Calculated properties

| formula | symmetry | functional | electron band mass [m₀] |
|---|---|---|---|
| Na3 O8 P2 Sc1 | C2/m, #12 | DFT (r2SCAN) | 4.10 |
| Mn1 S5 Zn4 | P3m1, #156 | DFT (r2SCAN) | 3.10 |
| elpasolite Cs2NaBiBr6 | - | r²SCAN+rVV10 | 0.47 |
| NaSbTeSe | R3m | r²SCAN+rVV10 | 0.19 |
| C3 Ca3 N3 Rh1 | P6_3/m, #176 | DFT (r2SCAN) | 0.80 |
| S4 Tl3 U1 | Cmmm, #65 | r²SCAN+rVV10 | 7.80 |
| Tl2Cu2NiF6 | C2/m | r²SCAN+U | 0.72 |
| Ce1 O1 P1 Zn1 | R-3m, #166 | DFT (r2SCAN) | 3.60 |
| O9 Ti2 V4 | P-3c1, #165 | r²SCAN+U | 9.50 |
| Ge2 Na4 Pb1 S6 | C2, #5 | DFT (r2SCAN) | 0.59 |
| Br1 O4 W1 Y1 | C2/m, #12 | DFT (r2SCAN) | 1.50 |
| BaPtP2O7 | Pnma | DFT (r2SCAN) | 6.80 |
| Al1 Cu4 In3 Se8 | P1, #1 | DFT (r2SCAN) | 0.07 |
| RbScS2 | R-3m | DFT (r2SCAN) | 0.72 |
| Cs2 Cu1 F8 | C2/m, #12 | DFT (r2SCAN) | 3.70 |
| Ag2 Ba1 F8 Zr1 | P2/m, #10 | DFT (r2SCAN) | 0.63 |
| Li3AlF6 | C2/c | DFT (r2SCAN) | 0.70 |
| Cs3 O3 Ru1 | Cmcm, #63 | r²SCAN+rVV10 | 11.00 |
| Cd1 F6 Li1 Mo1 | P-31c, #163 | r²SCAN+U | 0.61 |
| Be2 F8 Li1 Na3 | P2_1/c, #14 | DFT (r2SCAN) | 0.63 |
| Au1 Cl1 Cs4 H2 | P2/m, #10 | r²SCAN+rVV10 | 0.53 |
| Li1 O2 | Pbca, #61 | DFT (r2SCAN) | 8.80 |
| C15H12MoN2O6 | P-1, #2 | r²SCAN+rVV10 | 32.00 |
| NiSe2O5 | C2/c | r²SCAN+U+rVV10 | 1.50 |
| Tl3NpO6 | Fm-3m | DFT (r2SCAN) | 17.00 |
| Li4 Nb1 Ni1 O6 | C2, #5 | r²SCAN+U | 4.20 |
| Nd1 O1 P1 Zn1 | R-3m, #166 | DFT (r2SCAN) | 0.83 |
| BiCrGeO6 | P42nm | r²SCAN+U | 0.34 |
| CHO | P-1, #2 | r²SCAN+rVV10 | 4.00 |
| Ag1 Gd1 Ra1 Se3 | Cmcm, #63 | r²SCAN+rVV10 | 0.74 |
| Al1 In2 Sb1 Se6 | C2/c, #15 | r²SCAN+rVV10 | 0.46 |
| Ba3 Ca1 O9 Pu2 | P-3m1, #164 | DFT (r2SCAN) | 28.00 |